Compound; Space group; System; Functional; Remark; Result
hcp Cd; P63/mmc; -; SCAN; -; near-Fermi-level density of states (DOS, window half-width ≈ 0.2 eV) 0.295 states/eV per atom
Mo3Mn3Sn2; Pm, No. 6; -; PBE; -; near-Fermi-level density of states (DOS, window half-width ≈ 0.2 eV) 0.820 states/eV per atom
ZnAl; R-3m, No. 166; under biaxial strain of +3% in the (0001) plane; PBE; -; "near-Fermi-level density of states (DOS, window half-width ≈ 0.2 eV) 0.321 states/eV per atom; average electron speed at the Fermi level 14.00 10⁵ m/s; E_strained − E_unstrained 7.966 meV/atom; ⟨σ∥⟩ (tension positive) 2.562 GPa"
RuPt; R-3m, No. 166; under biaxial strain of -0.5% in the (0001) plane; TPSS; -; "near-Fermi-level density of states (DOS, window half-width ≈ 0.2 eV) 1.423 states/eV per atom; average electron speed at the Fermi level 4.290 10⁵ m/s; E_strained − E_unstrained 1.511 meV/atom; ⟨σ∥⟩ (tension positive) -3.179 GPa"
BiTaSe4; P-6m2, No. 187; -; LDA; -; near-Fermi-level density of states (DOS, window half-width ≈ 0.2 eV) 0.758 states/eV per atom
TlGaSeTe; P4mm, No. 99; under 4 GPa; PBEsol; -; "near-Fermi-level density of states (DOS, window half-width ≈ 0.2 eV) 0.406 states/eV per atom; average electron speed at the Fermi level 8.018 10⁵ m/s"
CaAgGe; P-62m, No. 189; under biaxial strain of +0.5% in the (0001) plane; rSCAN; -; "near-Fermi-level density of states (DOS, window half-width ≈ 0.2 eV) 0.503 states/eV per atom; E_strained − E_unstrained 0.418 meV/atom; ⟨σ∥⟩ (tension positive) 0.600 GPa"
MnCoPtNi; Pmmm, No. 47; under biaxial strain of +4.5% in the (001) plane; vdW-DF2; -; "near-Fermi-level density of states (DOS, window half-width ≈ 0.2 eV) 1.125 states/eV per atom; average electron speed at the Fermi level 2.850 10⁵ m/s; spin polarisation in the vicinity of the Fermi level -61.93 %; maximum atom-resolved spin moment 3.758 μ_B; E_strained − E_unstrained 20.88 meV/atom; ⟨σ∥⟩ (tension positive) 4.644 GPa"
Ta2Te; P4/nmm, No. 129; -; SCAN; -; near-Fermi-level density of states (DOS, window half-width ≈ 0.2 eV) 0.709 states/eV per atom
NbSi4C5; P3m1, No. 156; -; optB88-vdW; -; near-Fermi-level density of states (DOS, window half-width ≈ 0.2 eV) 0.234 states/eV per atom
B2 NiAl; Pm-3m; -; RPBE; -; "near-Fermi-level density of states (DOS, window half-width ≈ 0.2 eV) 0.434 states/eV per atom; average electron speed at the Fermi level 7.148 10⁵ m/s"
RuPtNi2Si4; Pm, No. 6; uniaxially strained by -1.5% along [100]; PBE; -; "near-Fermi-level density of states (DOS, window half-width ≈ 0.2 eV) 0.404 states/eV per atom; E_strained − E_unstrained 1.493 meV/atom; tension-positive uniaxial stress -1.621 GPa"
β-In2Se3; R-3m; -; PBE+D3(BJ); -; near-Fermi-level density of states (DOS, window half-width ≈ 0.2 eV) 0.103 states/eV per atom
CdInTeSe; P4/mmm; +4.5% uniaxial strain along [110]; PBEsol; -; "near-Fermi-level density of states (DOS, window half-width ≈ 0.2 eV) 0.232 states/eV per atom; average electron speed at the Fermi level 10.97 10⁵ m/s; E_strained − E_unstrained 12.29 meV/atom; tension-positive uniaxial stress 3.322 GPa"
CuZnSe2; R3m, No. 160; under biaxial strain of -2% in the (0001) plane; LAK; -; "near-Fermi-level density of states (DOS, window half-width ≈ 0.2 eV) 0.462 states/eV per atom; average electron speed at the Fermi level 4.389 10⁵ m/s"
NbAlN2; P-3m1; +1.2% biaxial strain in the (0001) plane; r2SCAN; -; "near-Fermi-level density of states (DOS, window half-width ≈ 0.2 eV) 0.258 states/eV per atom; E_strained − E_unstrained 5.614 meV/atom; ⟨σ∥⟩ (tension positive) 7.521 GPa"
Cu6ZnGe; P-6m2; -; LDA; -; near-Fermi-level density of states (DOS, window half-width ≈ 0.2 eV) 0.303 states/eV per atom
CoNiGeSi; P21/m, No. 11; under biaxial strain of -3% in the (001) plane; LDA; doubtful: the average over energy may be far from the value at the Fermi level itself, and can even change the other way; near-Fermi-level density of states (DOS, window half-width ≈ 0.2 eV) 0.377 states/eV per atom
delta-WN; P-6m2, No. 187; uniaxially strained by -1.5% along [11-20]; PBE; -; "near-Fermi-level density of states (DOS, window half-width ≈ 0.2 eV) 0.522 states/eV per atom; average electron speed at the Fermi level 7.024 10⁵ m/s; E_strained − E_unstrained 3.746 meV/atom; tension-positive uniaxial stress -7.970 GPa"
CoAgZn2; P4/mmm, No. 123; -; PW91; doubtful; near-Fermi-level density of states (DOS, window half-width ≈ 0.2 eV) 0.529 states/eV per atom
VFeIrGe; F-43m, No. 216; -; LDA; not the ground state; "near-Fermi-level density of states (DOS, window half-width ≈ 0.2 eV) 0.929 states/eV per atom; average electron speed at the Fermi level 1.826 10⁵ m/s; spin polarisation in the vicinity of the Fermi level 71.47 %; maximum atom-resolved spin moment 1.471 μ_B"
MoRh; R-3m, No. 166; under biaxial strain of +1% in the (0001) plane; PBE; -; "near-Fermi-level density of states (DOS, window half-width ≈ 0.2 eV) 0.956 states/eV per atom; average electron speed at the Fermi level 5.717 10⁵ m/s; E_strained − E_unstrained 4.807 meV/atom; ⟨σ∥⟩ (tension positive) 5.350 GPa"
Ni2Cu3; C2/m, No. 12; -; LAK; doubtful; near-Fermi-level density of states (DOS, window half-width ≈ 0.2 eV) 0.667 states/eV per atom
GeScSbTe4; R3m, No. 160; under biaxial strain of +1.6% in the (0001) plane; LDA; doubtful; near-Fermi-level density of states (DOS, window half-width ≈ 0.2 eV) 0.060 states/eV per atom